Simulation summary

r2SCAN+rVV10 gives Hg2SbTe4Tl [C2] a formation energy of -0.18 eV/atom.